Relaxed structures from a DFT study of Zn on Ga's site at the P core of the 30° Shockley partial in GaP (F-43m)

They can include metastable forms and reference structures, such as a clean host or a free molecule. Learned potentials proposed many of the starting structures, and made any amorphous part.

The defect in the dipole's cell (Ga287P288Zn, charge -1), relaxed in r2SCAN:
576
Lattice="20.6184 -18.908 0.9328 19.5518 18.908 -0.8187 0 0 15.4207" pbc="T T T"
P 12.013 9.042 -0.343
Ga 27.62 9.832 -0.275
P 16.531 5.895 -0.173
Ga 25.438 6.673 -0.196
P 18.738 9.032 -0.156
P 25.41 9.03 -0.2
Ga 14.255 9.82 -0.222
Ga 20.964 9.814 -0.151
P 14.285 12.188 -0.198
P 21.069 2.742 -0.065
Ga 16.596 3.537 -0.112
Ga 23.285 3.53 -0.091
P 23.221 5.888 -0.144
Ga 18.76 6.672 -0.143
P 20.968 12.174 -0.117
Ga 16.526 12.969 -0.126
Ga 23.188 12.96 -0.144
P 23.211 15.318 -0.072
Ga 21.178 0.383 0.046
P 16.592 15.331 -0.043
Ga 18.834 16.133 -0.017
P 12.471 -0.45 0.145
Ga 14.621 0.398 0.054
Ga 25.827 -2.746 0.23
Ga 12.495 -2.807 0.277
P 30.426 -3.447 0.388
Ga 10.315 -6.054 0.452
Ga 30.408 -5.835 0.48
P 10.346 -3.741 0.46
P 8.069 -6.736 0.572
Ga 5.863 -2.787 0.689
Ga 32.694 -2.701 0.826
P 5.902 -0.417 0.821
Ga 3.759 0.427 0.926
P 39.643 -0.407 1.059
Ga 37.44 0.395 1.117
P 4.051 2.774 1.146
P 32.868 -0.355 1.228
Ga 6.33 3.532 1.237
P 6.394 5.902 1.318
Ga 33.164 3.604 1.44
P 33.2 5.953 1.476
Ga 8.658 6.66 1.529
P 9.208 -0.59 1.621
P 10.977 2.704 1.643
P 30.952 2.887 1.608
Ga 28.758 6.731 1.61
P 28.743 9.076 1.631
Ga 10.892 9.859 1.561
Ga 13.182 3.518 1.724
P 13.155 5.888 1.664
P 26.558 5.902 1.723
Ga 15.387 6.672 1.739
P 15.384 9.038 1.717
Ga 24.299 9.813 1.736
P 17.721 2.747 1.842
P 24.405 2.747 1.84
Ga 26.614 3.54 1.776
P 19.882 5.888 1.793
Ga 22.105 6.67 1.783
P 22.078 9.029 1.773
Ga 17.617 9.818 1.769
P 17.636 12.181 1.803
P 24.295 12.17 1.766
Ga 19.866 12.969 1.821
P 28.887 -0.39 1.882
Ga 24.533 0.388 1.937
Ga 19.943 3.529 1.85
P 19.919 15.33 1.902
Ga 22.146 16.132 1.885
P 15.648 -0.399 2.035
P 22.322 -0.404 1.974
Ga 11.301 0.404 1.987
Ga 17.856 0.392 1.992
P 18.01 -16.143 2.119
Ga 20.233 -15.346 2.087
P 20.233 -3.545 2.108
Ga 15.775 -2.755 2.134
Ga 22.457 -2.761 2.11
P 20.297 -12.984 2.163
Ga 15.864 -12.182 2.221
Ga 22.532 -12.201 2.174
P 15.868 -9.826 2.245
P 22.552 -9.837 2.202
Ga 24.791 -9.056 2.246
Ga 18.09 -9.045 2.203
P 18.067 -6.686 2.187
P 24.779 -6.691 2.219
Ga 20.291 -5.903 2.172
P 13.572 -3.562 2.224
P 26.973 -3.535 2.198
Ga 29.205 -2.709 2.239
Ga 30.94 0.628 2.241
Ga 13.612 -5.918 2.264
Ga 27.016 -5.897 2.289
Ga 9.19 -2.873 2.308
P 29.278 -9.861 2.388
Ga 11.418 -9.072 2.372
P 11.404 -6.723 2.4
P 31.533 -6.665 2.442
Ga 6.957 -5.955 2.513
P 6.975 -3.606 2.564
Ga 7.19 0.421 2.629
Ga 33.785 -5.911 2.652
P 33.839 -3.548 2.734
Ga 36.104 -2.777 2.826
P 2.734 -0.408 2.861
Ga 0.537 0.403 2.917
P 36.338 -0.418 3.027
Ga 34.145 0.363 3.125
P 7.498 2.709 3.114
P 34.248 2.754 3.325
Ga 32.096 6.723 3.424
Zn 9.771 3.442 3.495
Ga 29.885 3.697 3.547
P 9.771 5.825 3.46
P 29.857 6.02 3.539
P 12.018 9.048 3.511
Ga 11.978 6.662 3.557
Ga 14.253 9.829 3.632
Ga 27.631 9.837 3.577
P 14.34 2.745 3.703
P 27.726 2.758 3.697
Ga 16.573 3.525 3.748
P 16.523 5.887 3.681
P 23.228 5.891 3.708
Ga 18.753 6.669 3.713
Ga 25.445 6.683 3.656
P 18.738 9.031 3.698
P 25.416 9.04 3.653
Ga 20.966 9.817 3.705
P 14.279 12.198 3.66
P 20.979 12.18 3.737
Ga 16.52 12.972 3.733
Ga 23.204 12.97 3.71
Ga 27.801 0.374 3.826
P 21.074 2.744 3.786
Ga 23.287 3.531 3.761
P 16.576 15.333 3.823
P 23.257 15.334 3.781
Ga 18.815 16.131 3.843
P 19.002 -0.402 3.911
P 25.604 -0.404 3.904
Ga 14.464 0.397 3.931
Ga 21.207 0.387 3.892
P 21.331 -16.138 4.009
Ga 23.573 -15.345 4.019
Ga 19.113 -2.759 4.026
P 12.225 -0.412 4.037
Ga 16.903 -15.349 4.064
P 16.962 -12.984 4.132
P 23.644 -12.982 4.103
Ga 19.186 -12.197 4.099
P 19.2 -9.834 4.127
Ga 21.43 -9.051 4.125
P 21.412 -6.69 4.108
Ga 16.953 -5.905 4.116
Ga 23.645 -5.91 4.132
P 16.9 -3.548 4.057
P 23.587 -3.55 4.06
Ga 12.439 -2.758 4.137
Ga 25.817 -2.755 4.093
Ga 25.894 -12.207 4.167
P 25.919 -9.835 4.186
Ga 14.759 -9.05 4.184
P 14.738 -6.697 4.175
P 28.171 -6.664 4.242
P 30.441 -3.443 4.238
P 12.546 -9.843 4.267
Ga 28.165 -9.046 4.292
Ga 10.26 -5.894 4.315
Ga 30.413 -5.833 4.332
P 10.221 -3.505 4.327
P 8.061 -6.718 4.426
Ga 5.936 -2.785 4.54
P 6.185 -0.424 4.635
Ga 32.731 -2.732 4.668
Ga 31.009 0.625 4.722
Ga 3.944 0.399 4.753
P 39.58 -0.408 4.932
Ga 37.38 0.398 5.001
P 4.084 2.76 5.002
Ga 6.354 3.516 5.024
P 33.06 -0.411 5.073
P 6.402 5.891 5.157
Ga 33.185 3.609 5.276
P 33.208 5.957 5.332
Ga 8.658 6.666 5.322
P 30.988 2.871 5.425
Ga 10.892 9.861 5.409
P 10.949 2.658 5.501
P 13.142 5.868 5.51
Ga 28.753 6.738 5.489
P 28.741 9.082 5.494
Ga 13.17 3.49 5.607
Ga 26.605 3.544 5.612
P 19.883 5.887 5.645
P 26.554 5.906 5.578
Ga 15.378 6.661 5.591
Ga 22.106 6.669 5.636
P 15.38 9.03 5.569
P 22.077 9.027 5.628
Ga 17.615 9.813 5.622
Ga 24.297 9.808 5.592
P 24.29 12.164 5.626
P 29.064 -0.34 5.727
P 17.726 2.747 5.692
P 24.398 2.747 5.695
Ga 19.947 3.529 5.702
P 17.638 12.176 5.654
Ga 19.868 12.968 5.672
P 19.925 15.33 5.747
Ga 22.152 16.137 5.724
P 15.668 -0.404 5.83
P 22.3 -0.407 5.844
Ga 17.871 0.392 5.813
Ga 24.502 0.387 5.817
Ga 20.224 -15.344 5.946
P 17.996 -16.141 5.979
P 20.293 -12.982 6.019
Ga 22.528 -12.194 6.029
P 18.066 -6.686 6.047
Ga 20.29 -5.905 6.03
P 13.574 -3.566 6.043
P 20.23 -3.546 5.969
Ga 15.777 -2.76 5.973
Ga 22.452 -2.763 5.969
Ga 15.87 -12.179 6.075
P 15.87 -9.824 6.104
P 22.553 -9.831 6.056
Ga 18.091 -9.044 6.06
Ga 24.793 -9.05 6.101
P 24.786 -6.683 6.075
Ga 13.616 -5.922 6.102
Ga 27.026 -5.885 6.143
P 26.995 -3.517 6.051
Ga 29.234 -2.677 6.087
Ga 11.197 0.391 6.06
P 29.277 -9.857 6.249
Ga 11.418 -9.075 6.194
P 11.406 -6.728 6.19
P 31.53 -6.663 6.3
Ga 6.952 -5.968 6.379
Ga 9.16 -2.878 6.379
Ga 33.78 -5.908 6.516
P 6.953 -3.623 6.457
P 33.827 -3.544 6.614
Ga 36.088 -2.766 6.693
P 2.764 -0.401 6.651
Ga 0.562 0.404 6.725
Ga 7.09 0.415 6.683
P 36.269 -0.402 6.925
Ga 34.058 0.421 7.047
P 7.468 2.742 6.998
P 9.165 -0.59 7.066
P 34.235 2.786 7.192
Ga 9.782 3.452 7.332
P 9.765 5.843 7.308
Ga 32.089 6.728 7.278
Ga 29.892 3.593 7.382
P 29.873 5.952 7.385
Ga 12.005 6.659 7.409
P 12.013 9.042 7.364
Ga 27.62 9.831 7.435
P 27.708 2.774 7.541
P 16.531 5.895 7.534
Ga 25.438 6.673 7.514
P 25.41 9.03 7.51
Ga 14.256 9.82 7.485
P 14.285 12.188 7.511
Ga 27.878 0.421 7.619
P 14.38 2.741 7.559
P 21.069 2.742 7.643
Ga 16.597 3.537 7.603
Ga 23.284 3.529 7.618
P 23.221 5.888 7.565
Ga 18.76 6.673 7.566
P 18.738 9.033 7.554
Ga 20.965 9.815 7.56
P 20.969 12.175 7.594
Ga 16.526 12.969 7.584
Ga 23.19 12.961 7.566
P 23.214 15.32 7.639
P 25.664 -0.392 7.73
P 16.592 15.331 7.668
Ga 18.833 16.133 7.693
P 18.964 -0.4 7.774
Ga 14.628 0.398 7.768
Ga 21.178 0.383 7.755
P 21.337 -16.139 7.857
Ga 16.903 -15.345 7.927
Ga 23.579 -15.346 7.863
P 16.884 -3.544 7.914
P 23.597 -3.544 7.913
Ga 19.1 -2.757 7.883
Ga 25.827 -2.746 7.94
P 12.477 -0.45 7.862
P 16.962 -12.982 7.99
P 23.646 -12.984 7.95
Ga 19.186 -12.196 7.956
Ga 25.898 -12.217 8.007
P 19.203 -9.833 7.983
P 25.918 -9.843 8.039
Ga 14.748 -9.048 8.04
Ga 21.433 -9.05 7.981
P 14.723 -6.69 8.032
P 21.417 -6.688 7.963
Ga 16.942 -5.903 7.973
Ga 23.649 -5.905 7.986
Ga 12.497 -2.809 7.992
P 12.526 -9.823 8.122
Ga 28.16 -9.047 8.146
P 28.167 -6.667 8.101
P 30.426 -3.448 8.099
Ga 10.316 -6.056 8.162
Ga 30.408 -5.836 8.19
P 10.347 -3.743 8.168
P 8.07 -6.737 8.282
Ga 5.866 -2.786 8.399
Ga 32.694 -2.702 8.536
P 5.911 -0.41 8.532
Ga 3.763 0.425 8.638
P 39.643 -0.407 8.77
Ga 37.44 0.395 8.828
P 32.868 -0.355 8.938
P 4.062 2.773 8.862
Ga 6.339 3.539 8.917
P 6.387 5.903 9.026
Ga 33.163 3.603 9.15
P 33.2 5.953 9.186
Ga 8.646 6.654 9.203
P 9.216 -0.601 9.329
P 10.988 2.696 9.344
P 30.951 2.887 9.318
Ga 28.758 6.73 9.32
P 28.743 9.076 9.342
Ga 10.894 9.855 9.267
Ga 13.214 3.525 9.445
P 13.16 5.889 9.367
P 26.559 5.902 9.433
Ga 15.396 6.673 9.448
P 15.383 9.038 9.426
Ga 24.299 9.812 9.447
P 24.405 2.747 9.549
Ga 26.614 3.54 9.486
P 19.883 5.888 9.502
Ga 22.106 6.671 9.493
P 22.079 9.03 9.483
Ga 17.618 9.818 9.479
P 17.636 12.181 9.514
P 24.295 12.17 9.476
Ga 19.866 12.969 9.532
P 28.886 -0.39 9.592
Ga 24.534 0.388 9.647
P 17.727 2.746 9.553
Ga 19.948 3.529 9.561
P 19.919 15.33 9.613
Ga 22.146 16.132 9.595
P 15.653 -0.402 9.748
P 22.322 -0.404 9.683
Ga 11.309 0.376 9.71
Ga 17.862 0.391 9.704
P 18.009 -16.143 9.831
Ga 20.233 -15.345 9.799
P 20.233 -3.545 9.817
Ga 15.778 -2.759 9.845
Ga 22.457 -2.761 9.82
P 20.297 -12.984 9.874
Ga 15.864 -12.183 9.931
Ga 22.532 -12.2 9.883
P 22.551 -9.836 9.912
Ga 18.089 -9.045 9.912
P 18.067 -6.687 9.897
P 24.779 -6.692 9.93
Ga 20.291 -5.904 9.881
P 13.575 -3.565 9.936
P 26.972 -3.534 9.91
Ga 29.205 -2.709 9.95
P 15.868 -9.827 9.954
Ga 24.789 -9.057 9.954
Ga 13.614 -5.922 9.975
Ga 27.015 -5.897 10.001
Ga 9.193 -2.886 10.02
Ga 30.94 0.628 9.951
P 29.279 -9.867 10.101
Ga 11.418 -9.073 10.082
P 11.405 -6.725 10.11
P 31.532 -6.669 10.153
Ga 6.957 -5.957 10.223
P 6.976 -3.607 10.274
Ga 7.216 0.394 10.342
Ga 33.784 -5.913 10.361
P 33.838 -3.55 10.445
Ga 36.103 -2.779 10.536
P 2.734 -0.407 10.571
Ga 0.536 0.403 10.628
P 36.337 -0.419 10.738
Ga 34.144 0.362 10.835
P 7.501 2.712 10.842
P 34.246 2.754 11.035
Ga 32.096 6.722 11.135
Ga 9.787 3.44 11.196
P 9.773 5.833 11.171
P 29.857 6.02 11.249
P 12.013 9.04 11.223
Ga 29.885 3.696 11.258
Ga 12.012 6.657 11.272
Ga 14.255 9.824 11.343
Ga 27.632 9.836 11.287
P 14.352 2.74 11.416
P 27.726 2.758 11.407
P 16.526 5.888 11.392
P 23.229 5.891 11.419
Ga 18.758 6.67 11.423
Ga 25.445 6.682 11.366
P 18.739 9.032 11.409
P 25.416 9.04 11.364
Ga 20.967 9.818 11.415
P 14.277 12.193 11.37
P 20.98 12.18 11.447
Ga 16.519 12.969 11.444
Ga 23.205 12.971 11.421
Ga 27.8 0.374 11.536
P 21.077 2.744 11.497
Ga 16.587 3.527 11.461
Ga 23.289 3.531 11.472
P 16.575 15.331 11.533
P 23.258 15.335 11.491
P 19.005 -0.403 11.623
P 25.604 -0.404 11.614
Ga 14.474 0.391 11.645
Ga 21.21 0.387 11.602
Ga 18.813 16.13 11.552
P 21.334 -16.138 11.72
Ga 23.576 -15.343 11.731
Ga 19.115 -2.76 11.737
Ga 16.901 -15.349 11.774
P 16.962 -12.984 11.842
P 23.644 -12.981 11.814
Ga 19.185 -12.196 11.809
P 19.199 -9.833 11.837
Ga 21.429 -9.05 11.836
P 21.411 -6.689 11.818
Ga 16.955 -5.907 11.827
Ga 23.644 -5.91 11.842
P 16.903 -3.551 11.768
P 23.587 -3.55 11.77
Ga 12.442 -2.77 11.85
Ga 25.816 -2.754 11.803
P 12.232 -0.419 11.756
Ga 25.891 -12.205 11.878
P 25.917 -9.835 11.897
Ga 14.76 -9.053 11.894
P 14.74 -6.7 11.886
P 30.44 -3.445 11.949
P 12.546 -9.844 11.978
Ga 28.163 -9.05 12.004
P 28.172 -6.669 11.953
Ga 10.261 -5.898 12.027
Ga 30.413 -5.835 12.043
P 10.222 -3.509 12.04
P 8.062 -6.719 12.137
Ga 5.938 -2.785 12.249
P 6.188 -0.42 12.345
Ga 32.731 -2.734 12.379
Ga 31.008 0.625 12.432
Ga 3.943 0.399 12.462
P 39.578 -0.409 12.641
Ga 37.378 0.398 12.711
P 4.092 2.761 12.71
P 33.059 -0.412 12.783
Ga 6.356 3.527 12.776
P 6.397 5.897 12.873
Ga 33.184 3.609 12.986
P 33.207 5.957 13.043
P 30.987 2.871 13.135
Ga 8.651 6.654 13.069
Ga 10.893 9.857 13.125
P 10.941 2.674 13.219
P 13.147 5.873 13.231
Ga 28.753 6.738 13.2
P 28.741 9.081 13.205
Ga 13.192 3.501 13.313
Ga 26.605 3.544 13.323
P 26.554 5.906 13.289
Ga 15.388 6.664 13.305
Ga 22.107 6.669 13.346
P 15.38 9.03 13.281
P 22.077 9.027 13.338
Ga 17.617 9.813 13.333
Ga 24.298 9.808 13.302
P 24.289 12.164 13.337
P 29.064 -0.34 13.437
P 17.733 2.746 13.403
P 24.398 2.748 13.406
Ga 19.952 3.529 13.413
P 19.885 5.888 13.357
P 17.638 12.176 13.365
Ga 19.868 12.968 13.382
Ga 22.151 16.137 13.434
P 15.672 -0.407 13.543
Ga 17.875 0.39 13.523
Ga 24.503 0.388 13.528
P 19.924 15.33 13.457
P 22.301 -0.407 13.555
P 17.995 -16.141 13.688
Ga 20.221 -15.343 13.655
P 20.293 -12.981 13.729
Ga 22.527 -12.192 13.741
Ga 20.29 -5.905 13.741
P 20.23 -3.546 13.68
Ga 15.78 -2.763 13.683
Ga 22.453 -2.763 13.68
Ga 15.869 -12.18 13.786
P 15.87 -9.825 13.815
P 22.551 -9.829 13.767
Ga 18.091 -9.044 13.771
Ga 24.791 -9.049 13.813
P 18.066 -6.686 13.759
P 24.786 -6.683 13.784
Ga 13.618 -5.926 13.813
P 13.577 -3.571 13.754
P 26.995 -3.517 13.76
Ga 29.234 -2.677 13.797
Ga 11.178 0.369 13.763
Ga 11.418 -9.076 13.905
P 11.407 -6.729 13.902
Ga 27.025 -5.885 13.853
P 29.281 -9.868 13.956
P 31.53 -6.667 14.01
Ga 6.951 -5.969 14.09
Ga 9.159 -2.88 14.091
Ga 33.78 -5.911 14.227
P 6.951 -3.624 14.168
P 33.826 -3.546 14.324
Ga 36.087 -2.767 14.404
P 2.762 -0.401 14.359
Ga 0.56 0.404 14.433
Ga 7.084 0.417 14.4
P 36.268 -0.402 14.635
P 7.466 2.741 14.727
P 9.156 -0.593 14.778
Ga 34.058 0.421 14.758
P 34.235 2.786 14.902
P 9.763 5.84 15.037
Ga 32.088 6.728 14.988
Ga 9.782 3.447 15.092
Ga 29.892 3.593 15.093
P 29.873 5.952 15.095
Ga 12.003 6.659 15.134
Ga 27.878 0.421 15.33
P 14.378 2.742 15.268
P 27.708 2.774 15.252
P 25.665 -0.392 15.441
P 18.964 -0.4 15.486
P 21.336 -16.138 15.562
Ga 16.902 -15.345 15.637
Ga 23.576 -15.344 15.573
P 16.884 -3.544 15.626
P 23.597 -3.544 15.623
Ga 19.1 -2.757 15.593
P 16.962 -12.982 15.7
P 23.647 -12.982 15.66
Ga 19.186 -12.195 15.667
Ga 25.898 -12.214 15.734
P 19.203 -9.833 15.693
P 25.919 -9.84 15.749
Ga 21.432 -9.049 15.693
P 14.724 -6.691 15.744
P 21.417 -6.688 15.674
Ga 16.942 -5.903 15.684
Ga 23.649 -5.905 15.697
P 12.526 -9.824 15.833
Ga 14.748 -9.048 15.751
P 28.168 -6.668 15.807
Ga 28.162 -9.049 15.858
